Calculated properties

PET-OMAD-S (machine-learned potential) predicts that Na2CdTe2 (space group P3m1, trigonal) has a G_H of 10.66 GPa, a modulus of elasticity (Hill average) of 27.70 GPa, a single-crystal elastic constant C11 of 43.27 GPa, a single-crystal elastic constant C12 of 21.72 GPa, a single-crystal elastic constant C13 of 13.25 GPa and a single-crystal elastic constant C33 of 30.18 GPa.
HSE06 hybrid DFT gives Ga3AlNAs3 (space group Pm, monoclinic) (ε_biax = +1% in the (001) plane) an E(ε) − E(0) of 1.752 meV per atom and a mean in-plane stress (negative in compression) of 1.655 GPa.
DFT (PBEsol) predicts that LiNbO3 (lithium niobate) (space group P4mm, tetragonal) has a minimum optical phonon frequency ω_min at the Γ point (imaginary modes negative) of 167.8 1/cm, an orientationally averaged electronic relative permittivity ε_r,∞ of 4.734, a mean long-wavelength refractive index of 2.176 and a linear birefringence (e-ray index minus o-ray index) of -0.170. When LiNbO3 (R3c) is measured, the electronic permittivity is 4.5 (single crystal, at 1060 nm, square of refractive index at 1.06 um), the refractive index is 2.2 (average index) and the size of the birefringence is 0.0898 (single crystal, at 650 nm).
mBJ predicts that ZrTi2Pt3Si3 (space group P3m1, trigonal) has a hole effective mass (harmonic mean over directions) of 0.707 m_e.
PET-OMat-S (machine-learned potential) gives Y5InN6 (space group P2/m, monoclinic) (remark: without LO-TO splitting) a highest phonon wavenumber at q = 0 (without LO–TO splitting) of 551 1/cm.
PET-MAD-S 1.6 (machine-learned potential) predicts that Mo6RuAlC4 (space group P-6m2, hexagonal) has a G_H of 98.14 GPa, a modulus of elasticity (Hill average) of 260.4 GPa, a single-crystal elastic constant C11 of 351.1 GPa, a single-crystal elastic constant C12 of 155.1 GPa, a single-crystal elastic constant C13 of 211.1 GPa and a single-crystal elastic constant C33 of 437.9 GPa.
DFT (PBEsol) gives Hf2TiMnAl3 (space group P6mm, hexagonal) (under uniaxial strain of +1% in the [11-20] direction) a density of states N(E) averaged over approximately E_F ± 0.2 eV of 0.760 states/eV per atom, a spin polarization near the Fermi level of 32.00 %, a highest spin magnetic moment among all atomic sites of 1.589 μ_B, an E(ε) − E(0) of 0.955 meV per atom and a uniaxial tensile stress (negative in compression) of 1.769 GPa.
r2SCAN meta-GGA gives Mg3SSeTe (space group Imm2, orthorhombic) a heat of formation of -1.36 eV atom⁻¹.